Q: What does LDA give for a neutral As-on-In antisite (site 3 of 4) in In4Al2N5As in Cm (36-atom cell, from the pure elements) (remark: doubtful: it includes the strain energy of another functional's geometry)?
A: The E_form is 2.07 eV.

Task: estimate the LDA result for neutral interstitial Si in AuYLaSi3 in No. 69 (24-atom cell, μi = μi(pure element)) (remark: doubtful: it includes the strain energy of another functional's geometry).
Answer: E_form 1.69 eV

Task: estimate the SevenNet-l3i5 (machine-learned potential) result for neutral Mo on the S site (site 2 of 3) in VMo3S6Se2 in No. 187 (36-atom cell, μi = μi(pure element)) (remark: doubtful: it includes the strain energy of another functional's geometry).
Answer: E_form 4.08 eV

Task: estimate the HSE06 result for a neutral Au vacancy in SrAuSi in P63/mmc (24-atom cell, from the pure elements) (remark: doubtful: it includes the strain energy of another functional's geometry).
Answer: E_form 2.24 eV

Q: What does OFR2 give for the neutral Pt vacancy (12-fold site) in CuPt3Sc2Si4 in No. 115 (40-atom cell, μi = μi(pure element)) (remark: doubtful: it includes the strain energy of another functional's geometry)?
A: The E_form is 2.55 eV.

Q: What does HSE06 give for the neutral Zn vacancy (site 2 of 2) in Zn2Rh4TiMg in No. 123 (32-atom cell, μi = μi(pure element)) (remark: doubtful: it includes the strain energy of another functional's geometry)?
A: The E_form is 3.36 eV.

Task: estimate the r²SCAN result for the neutral In vacancy (8-fold site) in In4ScY3 in No. 123 (32-atom cell, μi = μi(pure element)).
Answer: E_form 1.39 eV

Q: What does MACE-MPA-0 (machine-learned potential) give for the neutral Cu vacancy (5-fold site) in Cu3PdLa2Ge4 in No. 115 (30-atom cell, μi = μi(pure element))?
A: The E_form is 0.68 eV.

Task: estimate the vdW-DF3-opt2 result for a neutral Cu interstitial in Y2Cu3InGa4 in P-4m2 (30-atom cell, from the pure elements) (remark: doubtful: it includes the strain energy of another functional's geometry).
Answer: E_form 1.13 eV

Task: estimate the PBEsol result for the neutral Zn vacancy in ZnRuSrP in No. 129 (32-atom cell, μi = μi(pure element)) (remark: doubtful).
Answer: E_form 0.40 eV

Task: estimate the r2SCAN+D3(BJ)-ATM result for the neutral Sr vacancy in double perovskite NbLuSr2O6 (40-atom cell, μi = μi(pure element)).
Answer: E_form 9.70 eV

Q: What does r²SCAN give for neutral interstitial Sn in Sn2In4Au3 in No. 164 (36-atom cell, μi = μi(pure element))?
A: The E_form is 2.23 eV.

Q: What does HSE06 give for neutral W on the Mo site (next to 4 Mo and 4 W) in Mo3W2Nb in No. 65 (36-atom cell, μi = μi(pure element)) (remark: doubtful: it includes the strain energy of another functional's geometry)?
A: The E_form is -0.07 eV.

Task: estimate the PBEsol result for the neutral Te vacancy (site 2 of 6) in Zn5Mg2STe6 in No. 160 (42-atom cell, μi = μi(pure element)).
Answer: E_form 2.64 eV

Q: What does PET-MAD-S 1.6 (machine-learned potential) give for neutral Sc on the Y site in AlInScY in No. 99 (32-atom cell, μi = μi(pure element))?
A: The E_form is 0.24 eV.

Q: What does PET-OMAD-S (machine-learned potential) give for the neutral Mo vacancy (site 1 of 4) in Mo3W5Ta in No. 2 (36-atom cell, μi = μi(pure element))?
A: The E_form is 3.67 eV.